Calculated properties

* diamond cubic silicon (space group Fd-3m), point defect Pt_Si, charge +1, spin 1/2, about C3v symmetry, nucleus: Si with 4 Si at 2.36 Å, 9.81 Å from the atom with the most spin, mean of 3 alike: DFT-HSE06 N↑ − N↓ in the atom's Voronoi cell 0.008 electrons, net p-electron spin within the atom's projector augmented-wave sphere 0.003 electrons
* surface decomposition of SiClI2* to SiI2* + Cl* on the Si termination of Mo3Si(110): RPBE//rev-vdW-DF2 (remark: not checked against measurements) ΔE_rxn (species adsorbed separately) 0.39 eV
* gas-phase electron-impact dissociative ionization GeO(OH) + e⁻ → O⁺ + Ge(OH) + 2e⁻: CCSD(T)//ωB97X-D3(BJ) (remark: not checked against measurements) minimum energy thermochemically required for the reaction at 0 K 17.63 eV
* clean ruthenium (0001) surface, reaction HfCl4 → HfCl3* + Cl* at a full inhibitor layer of 2,2,6,6-tetramethyl-3,5-heptanedione (enol) (bound by Hthd → C11H19O2* + ½ H2; 1.9 per nm²), surface cell area 1.57 nm²: r²SCAN+rVV10 (remark: other bonds change too; the inhibitors move aside, over an unknown barrier) QTAIM charge of the reacting Hf atom at the transition state 2.35 e, QTAIM charge of the reacting Cl atom at the transition state -0.56 e